DFT results

compound & system & method & remark & result \\
\hline
amorphous InGaZnO4 of low density (5.53 g/cm³) & H atom (neighbours In at 1.68 Å (which has 3 O); nearest O at 2.36 and 2.58 Å) at an O vacancy with one H 2.4 Å away (charge 0; as H on metal; the missing O was bonded to 2 In and 1 Zn; the metals nearest to the vacant site are In at 1.9 Å, In at 2.3 Å, Zn at 2.4 Å, In at 3.2 Å and Zn at 3.3 Å) & HSE06 on r2SCAN geometries & a learned potential made the glass; this form is never the stable one in HSE06 & s-like net spin within the atom's PAW radius 0.016 electrons \\
amorphous multicomponent oxide with In, Ga and Zn cations in a mole ratio of 2:1:1 & In atom (neighbours O at 2.15, 2.15, 2.16, 2.27 and 2.32 Å; nearest metal Ga at 3.07 Å; 2.19 Å from the defect) with the most spin in its sphere at an O vacancy with one H 2.0 Å away (charge 0; as H on metal; the missing O was bonded to 2 In and 2 Zn; the metals nearest to the vacant site are In at 2.1 Å, In at 2.2 Å, Zn at 2.2 Å, Zn at 2.4 Å and Zn at 3.4 Å) & HSE06 on r2SCAN geometries & a learned potential made the glass; it may ionize in a larger cell; this form is never the stable one in HSE06 & s-like net spin within the atom's PAW radius 0.082 electrons; p-orbital spin population in the atom's PAW sphere 0.036 electrons; spin-up minus spin-down d occupation in the atom's PAW sphere 0.009 electrons \\
a-InGaO (In:Ga = 1:2) & O atom (neighbours Ga at 1.85 Å (which has 4 O), Ga at 1.86 Å (5 O), In at 2.20 Å (4 O); 3.64 Å from the defect) at an O vacancy holding one H (charge 0; as H on metal; the missing O was bonded to 1 In and 3 Ga; nearest metals Ga at 1.4 Å, Ga at 2.2 Å, In at 2.3 Å, Ga at 2.7 Å and Ga at 3.3 Å) & r²SCAN & a learned potential made the glass; it may ionize in a larger cell; this form is never the stable one in HSE06 & s-like net spin within the atom's PAW radius 0.008 electrons; p-orbital spin population in the atom's PAW sphere 0.032 electrons \\
amorphous multicomponent oxide with In, Ga and Zn cations in a mole ratio of 1:3:6 & Ga atom (neighbours O at 1.80, 1.86 and 1.87 Å; nearest metal Zn at 2.62 Å; 2.28 Å from the defect) with the most spin in its sphere at an O vacancy holding one H (charge 0; as H on metal; the missing O was bonded to 2 Ga and 2 Zn; nearest metals Zn at 2.0 Å, Zn at 2.1 Å, Ga at 2.1 Å, Ga at 2.3 Å and Zn at 3.1 Å) & r²SCAN & a learned potential made the glass; this form is never the stable one in HSE06 & s-like net spin within the atom's PAW radius 0.070 electrons; p-orbital spin population in the atom's PAW sphere 0.101 electrons; spin-up minus spin-down d occupation in the atom's PAW sphere 0.012 electrons \\
amorphous multicomponent oxide with In, Ga and Zn cations in a mole ratio of 2:3:1 & Ga atom (neighbours O at 1.87, 1.87 and 1.99 Å; nearest metal Ga at 2.82 Å; 1.98 Å from the defect) with the most spin in its sphere at an O vacancy holding one H (charge 0; as H on metal; the missing O was bonded to 2 In and 2 Ga; nearest metals Ga at 2.0 Å, Ga at 2.0 Å, In at 2.5 Å, In at 2.5 Å and In at 3.5 Å) & LAK on r2SCAN geometries & a learned potential made the glass; this form is never the stable one in HSE06 & s-like net spin within the atom's PAW radius 0.170 electrons; p-orbital spin population in the atom's PAW sphere 0.130 electrons; spin-up minus spin-down d occupation in the atom's PAW sphere -0.002 electrons \\
amorphous In-Ga-Zn oxide (In:Ga:Zn = 1:1:2) & Zn atom (neighbours O at 1.94, 1.96 and 1.98 Å; nearest metal Zn at 2.64 Å; 1.86 Å from the defect) with the most spin in its sphere at an O vacancy with one H 2.1 Å away (charge 0; as H on metal; the missing O was bonded to 1 In, 1 Ga and 2 Zn; the metals nearest to the vacant site are Zn at 1.6 Å, Zn at 1.9 Å, In at 2.2 Å, Ga at 3.0 Å and Ga at 3.5 Å) & r²SCAN & a learned potential made the glass; it may ionize in a larger cell; this form is never the stable one in HSE06 & s-like net spin within the atom's PAW radius 0.055 electrons; p-orbital spin population in the atom's PAW sphere 0.054 electrons; spin-up minus spin-down d occupation in the atom's PAW sphere 0.008 electrons \\